Relaxed structures from a DFT study of interstitial O near the interface of amorphous Al2O3 on amorphous InGaZnO4

They can include metastable forms and reference structures, such as a clean host or a free molecule. Learned potentials proposed many of the starting structures, and made any amorphous part.

A periodic cell (Al52Ga20In20O159Zn20), relaxed in r2SCAN:
271
Lattice="11 0 0 0 11 0 0 0 25.6374" pbc="T T T"
O 7.584 9.499 0.235
O 0.206 9.855 0.244
Ga 8.316 3.704 0.362
In 2.606 3.941 0.515
O 5.752 7.2 0.648
Zn 6.908 0.252 0.661
Zn 3.526 0.519 0.665
Ga 5.734 5.314 1.085
In 3.615 7.513 1.075
O 1.396 7.724 1.058
O 5.885 3.219 1.183
In 9.365 9.082 1.18
O 9.021 5.186 1.269
O 3.873 5.392 1.312
In 0.019 6.091 1.302
O 3.092 2.179 1.64
O 9.106 2.534 1.613
Zn 0.004 2.835 1.641
O 3.325 9.795 1.592
O 0.439 0.897 1.76
Zn 1.444 9.605 1.86
O 0.977 4.382 2.228
O 5.82 0.273 2.343
Ga 5.824 2.101 2.583
O 9.622 7.521 2.642
O 8.812 10.585 2.554
O 6.397 5.554 2.891
Ga 10.402 0.285 3.14
Zn 8.456 5.791 3.054
O 4.316 7.691 3.087
Ga 2.863 2.003 3.443
Zn 8.872 2.849 3.501
O 0.416 9.692 3.532
In 4.299 9.865 3.47
O 1.052 6.678 3.641
O 7.177 2.062 3.841
O 4.611 2.667 3.892
Zn 5.005 4.677 3.996
Ga 1.367 4.835 4.004
Ga 10.751 7.952 4.033
O 2.929 0.331 4.143
In 7.401 10.905 4.187
O 9.373 4.485 4.327
Zn 2.881 7.101 4.255
In 6.047 7.307 4.324
O 1.682 2.972 4.423
O 10.131 1.445 4.532
O 6.045 9.37 4.458
O 3.217 5.18 4.574
O 7.935 6.851 5.053
O 2.966 8.798 5.133
Zn 1.639 10.178 5.051
Ga 5.709 2.395 5.522
O 8.785 10.04 5.545
O 6.174 4.199 5.556
Zn 0.099 2.947 5.671
O 10.683 8.084 5.825
O 0.856 4.895 5.902
O 6.586 0.87 5.967
In 8.281 4.94 6.016
O 5.06 6.803 6.139
In 2.788 4.004 6.385
In 9.786 0.527 6.555
O 4.129 2.291 6.593
In 8.687 8.21 6.652
O 0.847 10.724 6.739
Zn 0.293 6.489 6.8
In 3.874 8.266 6.953
Zn 2.715 0.905 7.123
O 9.695 2.621 7.051
O 1.469 2.507 7.194
O 4.135 10.368 7.325
Zn 5.636 5.373 7.391
O 9.412 6.256 7.43
O 1.755 7.643 7.626
In 6.344 10.796 7.695
O 7.405 4.414 7.838
O 7.022 8.783 7.812
Ga 0.806 9.251 7.887
O 3.983 4.483 8.03
O 8.42 0.391 8.194
In 8.065 2.536 8.54
O 6.053 1.859 8.65
Ga 4.391 2.693 8.561
O 10.101 8.998 8.588
In 0.23 3.036 8.815
O 3.31 1.147 9.123
Zn 8.519 5.493 9.068
O 4.184 8.302 9.066
Ga 3.857 10.193 9.235
O 5.91 6.092 9.281
O 1.933 9.735 9.346
O 10.929 1.08 9.497
Zn 2.243 7.582 9.595
O 9.429 3.792 9.668
In 6.293 8.127 9.671
O 5.679 10.376 9.829
O 1.687 3.881 10.01
Zn 1.623 0.494 10.103
Ga 9.975 7.888 10.12
In 9.331 10.953 10.068
O 8.302 7.062 10.236
O 4.527 3.399 10.387
Ga 4.682 5.265 10.353
O 0.471 6.902 10.367
Zn 6.074 1.266 10.559
O 8.025 1.527 10.609
O 3.188 6.386 10.773
Ga 2.87 2.986 11.197
O 9.753 9.351 11.292
In 1.197 5.31 11.593
O 2.162 1.377 11.684
In 9.175 2.859 11.74
O 3.389 9.355 11.802
O 5.425 5.915 12.025
Zn 7.516 6.288 11.981
Ga 4.219 7.496 11.97
O 5.898 8.467 11.962
O 5.192 1.214 12.239
O 10.956 3.662 12.263
O 8.107 4.545 12.392
Zn 5.008 10.315 12.374
O 2.831 4.214 12.539
O 10.103 1.034 12.712
Ga 0.921 1.252 13.019
Ga 9.802 8.94 13.099
O 8.307 7.753 13.219
Ga 2.295 9.126 13.304
Zn 4.342 4.879 13.437
O 0.552 8.284 13.393
O 3.251 7.363 13.5
O 0.584 5.62 13.619
Ga 5.929 2.029 13.674
O 7.786 2.182 13.739
Ga 6.695 8.44 13.767
O 1.532 10.749 13.897
O 5.869 3.831 14.014
Al 7.742 4.064 14.049
Al 0.072 3.999 14.056
O 6.259 10.197 14.05
O 0.969 2.49 14.325
Al 0.66 6.992 14.624
O 9.499 9.944 14.589
In 9.316 1.075 14.765
O 9.432 3.806 14.824
O 7.465 5.59 15.022
O 3.136 9.25 15.089
O 5.743 7.617 15.217
O 4.13 5.711 15.333
Al 3.649 7.522 15.316
O 5.322 1.453 15.365
O 10.218 7.25 15.586
Al 1.962 10.449 15.638
O 1.978 6.793 15.734
Al 6.191 10.935 15.656
O 3.08 3.418 15.807
Al 5.83 5.709 15.82
O 0.672 4.281 16.026
Al 8.657 6.502 16.018
Al 1.419 2.534 16.062
Al 2.451 5.063 16.073
Al 9.845 8.984 16.056
O 7.832 0.324 16.202
O 2.26 1.013 16.291
O 8.199 8.253 16.346
Al 4.606 2.776 16.391
O 0.484 9.671 16.363
O 10.538 1.887 16.466
Al 9.823 3.594 16.643
O 5.75 4.118 16.763
O 5.543 9.757 16.784
Al 6.529 8.229 16.927
O 8.078 2.827 17.218
O 8.936 5.169 17.175
O 3.957 7.672 17.285
O 6.651 6.403 17.361
Al 7.287 4.343 17.608
O 2.737 10.178 17.682
Al 7.9 1.17 17.754
O 2.513 5.222 17.848
Al 4.194 9.321 17.828
O 4.305 1.955 17.909
O 1.552 2.61 18.032
Al 2.642 1.078 18.124
Al 0.995 9.599 18.077
Al 2.729 6.886 18.33
O 10.33 3.542 18.461
O 6.488 0.551 18.627
Al 10.886 1.813 18.593
O 1.379 7.968 18.581
O 10.191 9.11 18.552
O 9.325 0.834 18.732
Al 1.163 4.315 18.664
O 6.763 8.513 18.705
O 0.876 0.236 18.792
O 0.133 5.771 18.911
Al 7.214 6.795 19.14
Al 9.471 5.056 19.206
O 7.474 4.755 19.319
O 8.95 6.843 19.347
Al 10.697 7.46 19.297
Al 5.123 1.535 19.453
O 4.561 9.364 19.608
Al 9.483 10.329 19.638
Al 6.39 9.987 19.773
O 3.339 0.925 19.872
O 3.457 6.747 19.941
O 5.95 6.4 20.332
O 0.447 1.964 20.392
O 5.998 2.813 20.44
O 1.872 4.252 20.369
O 7.997 10.214 20.497
Al 0.988 0.253 20.672
Al 4.852 7.783 20.706
Al 6.146 4.633 20.77
O 2.081 9.804 20.801
O 5.566 0.368 20.863
O 9.8 4.663 20.916
Al 3.767 10.506 20.924
O 0.093 7.51 21.04
Al 2.947 5.489 21.069
O 10.467 10.404 21.052
O 6.213 8.794 21.429
Al 1.281 2.992 21.501
O 4.379 4.577 21.622
Al 1.693 8.223 21.742
Al 6.606 1.678 21.81
Al 0.051 5.777 21.819
O 3.636 8.268 21.98
Al 7.592 9.64 22.118
O 1.823 6.312 22.158
O 8.273 2.357 22.255
O 7.157 4.837 22.288
Al 8.864 4.219 22.376
O 0.981 0.609 22.474
O 2.7 2.483 22.529
O 0.444 3.995 22.673
O 3.861 10.952 22.744
Al 10.639 10.293 22.834
Al 4.152 3.389 22.921
O 9.076 9.098 22.944
O 6.989 0.123 22.991
O 9.651 5.879 23.002
O 5.614 2.404 23.126
O 0.981 9.086 23.212
Al 2.455 0.859 23.3
O 4.984 6.4 23.602
Al 9.202 7.439 23.634
Al 4.205 7.923 23.592
Al 6.552 5.746 23.695
Al 5.348 10.853 23.718
Al 8.712 1.733 23.873
O 7.502 7.212 24.065
O 10.005 0.528 24.172
O 9.323 3.522 24.248
O 5.406 9.143 24.209
Al 0.108 3.887 24.37
O 10.751 7.652 24.512
O 4.083 3.486 24.697
O 2.953 8.115 24.774
O 2.111 0.43 24.948
Al 5.72 2.643 25.024
Al 1.239 8.553 24.951
O 6.732 4.634 25.116
O 5.176 0.813 25.22
O 7.496 1.941 25.179
Al 6.584 8.246 25.182
O 0.981 5.088 25.293
O 0.599 2.513 25.357
Al 0.413 0.694 25.512
O 9.756 7.321 25.57

A periodic cell (Al52Ga20In20O159Zn20), relaxed in r2SCAN:
271
Lattice="11 0 0 0 11 0 0 0 25.6374" pbc="T T T"
O 7.55 9.513 0.249
Ga 8.383 3.774 0.323
O 0.254 9.788 0.271
Zn 6.884 0.267 0.642
In 2.72 3.923 0.583
O 5.778 7.189 0.634
Zn 3.55 0.51 0.67
Ga 5.785 5.306 1.1
O 9.143 5.29 1.131
In 3.683 7.526 1.099
O 5.881 3.211 1.173
O 1.552 7.716 1.224
In 9.351 9.14 1.206
In 0.165 6.068 1.324
O 3.941 5.389 1.396
O 9.1 2.627 1.616
Zn 0.028 2.803 1.614
O 3.404 9.801 1.604
O 3.097 2.146 1.664
O 0.416 0.86 1.759
Zn 1.516 9.618 1.874
O 5.846 0.293 2.335
O 1.014 4.331 2.259
Ga 5.893 2.109 2.589
O 9.721 7.526 2.56
O 8.852 10.582 2.639
O 6.49 5.554 2.877
Zn 8.535 5.78 2.946
O 4.413 7.699 3.116
Ga 10.457 0.273 3.207
Ga 2.937 1.99 3.475
Zn 8.93 2.839 3.53
O 0.476 9.685 3.548
In 4.384 9.881 3.476
O 1.092 6.633 3.676
O 7.221 2.063 3.872
O 4.672 2.68 3.894
Zn 5.048 4.704 3.98
Ga 1.396 4.799 4.032
Ga 10.806 7.933 4.006
O 3.001 0.321 4.18
Zn 2.934 7.094 4.236
O 9.392 4.529 4.272
In 6.132 7.336 4.342
In 7.495 10.937 4.296
O 1.751 2.945 4.455
O 6.122 9.41 4.492
O 10.159 1.453 4.57
O 3.257 5.175 4.587
O 8.015 6.914 5.059
O 3.032 8.78 5.138
Zn 1.698 10.147 5.055
Ga 5.777 2.417 5.528
O 6.218 4.227 5.539
Zn 0.168 2.856 5.693
O 8.86 10.09 5.676
O 10.746 8.07 5.796
O 0.875 4.844 5.919
In 8.32 4.984 5.974
O 6.69 0.932 6.056
O 5.135 6.8 6.143
In 2.829 4 6.389
O 4.182 2.3 6.585
In 8.769 8.221 6.696
In 9.871 0.49 6.785
Zn 0.341 6.472 6.771
O 0.937 10.706 6.752
In 3.951 8.259 6.953
Zn 2.789 0.881 7.096
O 9.754 2.597 7.103
O 1.534 2.488 7.215
O 4.214 10.36 7.34
Zn 5.683 5.361 7.384
O 9.461 6.235 7.411
O 1.834 7.598 7.608
O 7.453 4.416 7.805
O 7.053 8.784 7.821
In 6.423 10.808 7.761
Ga 0.878 9.2 7.855
O 4.02 4.487 8.046
O 8.458 0.39 8.395
In 8.076 2.549 8.547
O 10.168 8.9 8.481
Ga 4.401 2.688 8.554
O 6.063 1.875 8.666
In 0.257 3.053 8.801
Zn 8.541 5.518 9.038
O 3.342 1.136 9.11
O 4.23 8.284 9.078
Ga 3.894 10.176 9.241
O 5.954 6.074 9.288
O 1.974 9.713 9.333
O 10.943 1.056 9.397
Zn 2.263 7.564 9.584
O 9.462 3.834 9.664
In 6.33 8.122 9.667
O 5.685 10.388 9.894
Zn 1.643 0.501 10.022
O 1.683 3.911 10.019
Ga 9.993 7.927 10.074
O 8.325 7.078 10.223
Ga 4.689 5.259 10.321
In 9.375 0.182 10.408
O 4.522 3.39 10.4
O 0.482 6.932 10.386
Zn 6.018 1.342 10.574
O 7.947 1.704 10.669
O 3.192 6.365 10.767
Ga 2.857 3.002 11.198
O 9.745 9.352 11.278
O 2.139 1.382 11.633
In 1.197 5.336 11.607
In 9.156 3.025 11.71
O 3.402 9.337 11.791
O 5.412 5.899 12.016
Zn 7.488 6.347 11.964
Ga 4.22 7.482 11.963
O 5.911 8.438 11.977
O 5.171 1.21 12.267
O 10.976 3.652 12.282
Zn 5.039 10.302 12.314
O 8.1 4.632 12.441
O 10.073 0.997 12.484
O 2.795 4.194 12.576
Ga 0.878 1.242 12.936
Ga 9.795 8.925 13.082
O 8.3 7.762 13.239
Ga 2.286 9.12 13.275
Zn 4.341 4.863 13.417
O 0.539 8.282 13.395
O 3.233 7.356 13.486
O 0.535 5.626 13.621
Ga 5.937 2.012 13.687
O 7.801 2.193 13.746
Ga 6.684 8.444 13.789
O 1.498 10.75 13.841
O 5.864 3.817 14.013
Al 0.045 4 14.08
Al 7.718 4.084 14.07
O 6.259 10.202 14.056
O 0.792 2.386 14.333
Al 0.627 6.997 14.628
O 9.494 9.979 14.552
In 9.316 1.094 14.756
O 9.399 3.829 14.842
O 7.427 5.6 15.043
O 3.084 9.246 15.076
O 5.704 7.615 15.219
O 4.098 5.699 15.319
Al 3.614 7.517 15.301
O 5.32 1.454 15.38
O 10.187 7.272 15.592
Al 1.908 10.456 15.589
O 1.95 6.781 15.725
Al 6.183 10.933 15.666
O 3.039 3.39 15.773
Al 5.79 5.713 15.827
O 0.657 4.262 15.982
Al 2.43 5.047 16.048
Al 8.63 6.512 16.021
Al 9.799 9.012 16.04
Al 1.364 2.512 16.054
O 7.83 0.32 16.205
O 2.214 1.001 16.28
O 8.153 8.268 16.32
O 0.44 9.695 16.343
Al 4.569 2.77 16.387
O 10.485 1.888 16.488
Al 9.764 3.587 16.66
O 5.704 4.12 16.769
O 5.506 9.755 16.778
Al 6.487 8.225 16.923
O 8.036 2.841 17.22
O 8.906 5.178 17.182
O 3.922 7.67 17.268
O 6.617 6.4 17.368
Al 7.244 4.361 17.611
O 2.699 10.184 17.686
Al 7.872 1.179 17.753
O 2.478 5.211 17.824
Al 4.15 9.32 17.813
O 4.253 1.959 17.908
O 1.51 2.604 18.026
Al 2.6 1.07 18.122
Al 0.958 9.609 18.055
Al 2.688 6.88 18.306
O 10.299 3.544 18.47
O 1.341 7.971 18.542
O 10.152 9.118 18.529
O 6.443 0.561 18.598
Al 10.855 1.815 18.619
O 9.29 0.852 18.745
Al 1.134 4.316 18.656
O 6.721 8.511 18.694
O 0.839 0.232 18.806
O 0.102 5.771 18.895
Al 7.18 6.801 19.149
Al 9.438 5.064 19.21
O 7.447 4.763 19.323
O 8.919 6.852 19.343
Al 10.67 7.466 19.272
Al 5.087 1.542 19.447
O 4.51 9.364 19.593
Al 9.453 10.333 19.629
Al 6.339 9.995 19.739
O 3.289 0.925 19.874
O 3.422 6.742 19.916
O 5.916 6.4 20.341
O 0.432 1.955 20.424
O 5.982 2.81 20.431
O 1.853 4.255 20.352
O 7.948 10.23 20.454
Al 0.961 0.236 20.694
Al 4.803 7.784 20.693
O 5.525 0.371 20.838
Al 6.123 4.628 20.774
O 2.048 9.783 20.844
O 9.772 4.675 20.922
Al 3.733 10.509 20.919
O 0.077 7.507 21.005
O 10.431 10.401 21.047
Al 2.926 5.492 21.058
O 6.158 8.804 21.396
Al 1.269 3.015 21.497
O 4.348 4.563 21.609
Al 6.587 1.672 21.81
Al 0.026 5.793 21.808
Al 1.641 8.199 21.774
O 3.598 8.228 21.991
Al 7.528 9.66 22.066
O 1.793 6.301 22.15
O 8.264 2.343 22.263
O 7.142 4.833 22.292
Al 8.854 4.219 22.39
O 0.963 0.526 22.511
O 2.663 2.484 22.55
O 0.425 4.013 22.666
O 3.832 10.95 22.734
O 9.016 9.109 22.837
Al 10.584 10.252 22.837
Al 4.134 3.391 22.93
O 6.926 0.106 22.965
O 9.651 5.961 22.984
O 5.607 2.42 23.112
Al 2.432 0.854 23.315
O 0.778 8.919 23.282
Al 9.073 7.489 23.534
O 4.906 6.325 23.624
Al 4.155 7.865 23.605
Al 6.5 5.733 23.693
Al 5.308 10.82 23.713
Al 8.739 1.738 23.881
O 7.391 7.243 23.968
O 9.966 0.461 24.183
O 9.346 3.55 24.214
O 5.339 9.116 24.218
Al 0.168 3.853 24.376
O 4.116 3.479 24.705
O 2.896 8.047 24.775
O 2.124 0.429 24.965
Al 5.742 2.625 25.014
Al 1.177 8.414 25.008
O 6.778 4.659 25.128
O 10.863 7.122 25.093
O 5.176 0.808 25.198
O 7.511 1.944 25.164
O 9.587 7.816 25.197
Al 6.567 8.263 25.171
O 0.504 2.43 25.331
O 1.146 4.964 25.308
Al 0.411 0.63 25.514

A periodic cell (Al52Ga20In20O159Zn20), relaxed in r2SCAN:
271
Lattice="11 0 0 0 11 0 0 0 25.6374" pbc="T T T"
O 7.63 9.575 0.066
Ga 8.332 3.677 0.255
O 0.249 9.909 0.275
In 2.582 3.89 0.477
O 5.683 7.156 0.626
Zn 6.967 0.256 0.674
Zn 3.554 0.51 0.679
O 9.118 5.222 0.938
Ga 5.666 5.197 1.042
O 5.797 3.153 1.133
In 0.034 6.106 1.058
In 3.539 7.493 1.124
O 1.407 7.72 1.137
In 9.262 8.917 1.197
O 3.826 5.366 1.269
O 3.075 2.171 1.645
O 9.06 2.617 1.615
O 3.34 9.806 1.632
Zn 10.972 2.902 1.663
O 0.408 0.977 1.764
Zn 1.448 9.664 1.839
O 7.694 7.631 2.059
O 0.945 4.497 2.183
O 5.858 0.277 2.331
O 8.808 10.55 2.517
Ga 5.81 2.101 2.576
O 10.012 7.38 2.607
Zn 8.494 5.827 2.7
O 6.388 5.378 2.796
Ga 10.372 0.29 3.102
O 4.354 7.667 3.088
Ga 2.848 2.024 3.446
Zn 8.841 2.905 3.512
O 0.457 9.752 3.542
In 4.263 9.858 3.528
In 6.36 7.475 3.72
O 7.157 2.101 3.848
O 1.409 6.787 3.847
O 4.606 2.653 3.896
Zn 5.064 4.691 3.991
Ga 1.415 4.901 3.952
Ga 0.006 7.955 4.042
In 7.381 10.931 4.147
O 2.944 0.378 4.206
O 9.257 4.643 4.164
O 1.605 3.006 4.33
O 10.091 1.481 4.49
O 6.034 9.399 4.47
O 3.265 5.051 4.558
Zn 3.24 7.006 4.587
Zn 1.649 10.214 5.067
O 7.722 6.94 5.184
O 3.007 8.85 5.157
Ga 5.681 2.402 5.516
O 8.762 10.083 5.519
O 6.134 4.22 5.592
Zn 0.135 2.958 5.651
O 10.665 8.119 5.806
O 0.86 4.92 5.876
In 8.244 5.041 5.915
O 6.566 0.89 5.963
O 4.725 6.736 6.079
In 2.788 4.061 6.431
In 9.768 0.568 6.499
O 4.12 2.34 6.621
In 8.63 8.255 6.591
O 0.831 10.764 6.745
Zn 0.29 6.527 6.769
O 9.724 2.654 7.024
In 3.916 8.343 7.021
Zn 2.712 0.936 7.13
O 1.481 2.542 7.185
Zn 5.606 5.408 7.289
O 9.406 6.305 7.386
O 4.132 10.425 7.374
O 1.734 7.694 7.636
In 6.339 10.843 7.704
O 7.418 4.459 7.773
O 6.989 8.829 7.819
Ga 0.78 9.291 7.889
O 3.986 4.51 8.101
O 8.421 0.441 8.155
In 8.07 2.579 8.501
Ga 4.39 2.7 8.583
O 10.08 9.06 8.62
O 6.064 1.899 8.659
In 0.219 3.068 8.796
Zn 8.524 5.533 8.997
O 3.293 1.18 9.147
O 4.176 8.358 9.135
O 5.871 6.15 9.157
Ga 3.848 10.245 9.295
O 1.91 9.775 9.357
O 10.909 1.14 9.541
O 9.415 3.834 9.643
Zn 2.199 7.633 9.6
In 6.3 8.162 9.681
O 5.681 10.425 9.858
O 1.671 3.904 10.009
In 9.327 10.944 10.008
Zn 1.597 0.528 10.117
Ga 9.947 7.912 10.127
Ga 4.618 5.286 10.195
O 8.278 7.068 10.215
O 4.52 3.416 10.401
O 0.44 6.926 10.378
Zn 6.097 1.306 10.576
O 8.044 1.534 10.587
O 3.152 6.397 10.733
Ga 2.858 3.009 11.197
O 9.72 9.371 11.3
In 1.177 5.333 11.593
O 2.161 1.399 11.696
In 9.188 2.851 11.719
O 3.39 9.367 11.789
O 5.421 5.913 11.9
Ga 4.217 7.5 11.916
Zn 7.508 6.271 11.954
O 5.899 8.468 11.951
O 5.194 1.227 12.245
O 10.955 3.668 12.26
O 8.126 4.542 12.39
Zn 5.023 10.323 12.361
O 2.816 4.243 12.542
O 10.104 1.052 12.743
Ga 0.924 1.253 13.032
Ga 9.794 8.937 13.101
O 8.304 7.738 13.206
Ga 2.3 9.116 13.292
Zn 4.37 4.91 13.362
O 0.551 8.278 13.395
O 3.281 7.353 13.468
O 0.563 5.619 13.627
Ga 5.92 2.045 13.68
O 7.774 2.184 13.753
Ga 6.697 8.432 13.76
O 1.536 10.742 13.889
O 5.872 3.858 13.989
Al 7.758 4.059 14.046
O 6.258 10.187 14.048
Al 0.067 3.994 14.059
O 0.99 2.504 14.326
Al 0.649 6.991 14.633
O 9.49 9.928 14.598
In 9.303 1.063 14.77
O 9.437 3.793 14.832
O 7.476 5.578 15.026
O 3.132 9.231 15.075
O 5.742 7.601 15.206
O 4.135 5.692 15.309
Al 3.662 7.505 15.293
O 5.321 1.45 15.365
O 10.217 7.239 15.61
Al 1.961 10.433 15.626
O 1.99 6.778 15.711
Al 6.187 10.925 15.653
O 3.077 3.398 15.82
Al 5.831 5.678 15.805
Al 8.654 6.488 16.038
Al 1.414 2.516 16.07
O 0.672 4.266 16.058
Al 2.462 5.05 16.058
Al 9.837 8.975 16.075
O 7.826 0.309 16.209
O 2.254 0.991 16.295
Al 4.596 2.756 16.402
O 8.188 8.238 16.35
O 0.487 9.66 16.353
O 10.536 1.867 16.459
Al 9.821 3.567 16.656
O 5.75 4.092 16.757
O 5.538 9.746 16.782
Al 6.514 8.208 16.921
O 8.076 2.804 17.233
O 8.933 5.14 17.185
O 3.97 7.658 17.277
O 6.648 6.379 17.356
Al 7.282 4.321 17.614
O 2.743 10.157 17.686
Al 7.901 1.146 17.765
O 2.524 5.211 17.833
Al 4.202 9.302 17.841
O 4.296 1.929 17.916
O 1.543 2.576 18.045
Al 2.636 1.046 18.131
Al 0.999 9.577 18.063
Al 2.743 6.872 18.32
O 10.323 3.508 18.488
O 1.379 7.942 18.549
O 10.187 9.088 18.525
O 6.487 0.531 18.638
Al 10.89 1.782 18.631
Al 1.166 4.301 18.628
O 9.327 0.804 18.744
O 6.741 8.492 18.703
O 0.879 0.196 18.817
O 0.127 5.741 18.89
Al 7.207 6.78 19.139
Al 9.463 5.042 19.205
O 7.468 4.738 19.326
O 8.947 6.831 19.318
Al 10.703 7.434 19.267
Al 5.117 1.514 19.456
O 4.554 9.34 19.63
Al 9.485 10.291 19.641
Al 6.385 9.962 19.783
O 3.332 0.889 19.878
O 3.464 6.734 19.933
O 1.902 4.226 20.326
O 0.454 1.905 20.432
O 5.972 2.806 20.442
O 5.957 6.389 20.351
O 7.998 10.162 20.499
Al 0.989 0.186 20.707
Al 4.843 7.761 20.739
Al 6.158 4.624 20.787
O 5.564 0.35 20.863
O 9.764 4.708 20.938
O 2.09 9.739 20.852
Al 3.766 10.484 20.937
Al 2.95 5.472 21.049
O 0.112 7.475 20.996
O 10.458 10.355 21.065
Al 1.316 2.983 21.46
O 6.199 8.779 21.456
O 4.385 4.592 21.649
Al 6.588 1.647 21.797
Al 0.051 5.776 21.814
Al 1.671 8.159 21.784
O 3.626 8.18 22.033
O 1.82 6.265 22.147
Al 7.604 9.598 22.13
O 8.255 2.318 22.203
O 7.189 4.849 22.308
Al 8.868 4.163 22.375
O 1.018 0.457 22.515
O 2.707 2.437 22.486
O 0.448 3.958 22.614
O 3.878 10.907 22.756
Al 4.148 3.362 22.906
Al 10.614 10.231 22.86
O 6.996 0.095 22.989
O 9.074 9.051 22.963
O 5.615 2.39 23.108
O 9.8 5.932 23.102
Al 2.478 0.836 23.31
O 0.771 8.854 23.28
Al 6.604 5.743 23.736
O 5.021 6.394 23.699
Al 4.146 7.884 23.674
Al 5.364 10.785 23.738
Al 8.692 1.668 23.817
Al 9.292 7.457 23.78
O 10.008 0.515 24.147
O 9.322 3.492 24.144
O 7.59 7.156 24.21
Al 0.105 3.898 24.307
O 5.378 9.086 24.255
O 4.066 3.448 24.67
O 2.825 8.068 24.789
O 2.137 0.53 24.972
Al 5.703 2.589 24.998
Al 1.029 8.44 25.037
O 7.509 1.937 25.143
O 6.717 4.581 25.107
O 1.067 5.097 25.15
O 5.189 0.779 25.208
Al 6.609 8.24 25.237
O 10.268 7.663 25.251
O 0.552 2.559 25.364
Al 0.42 0.72 25.523
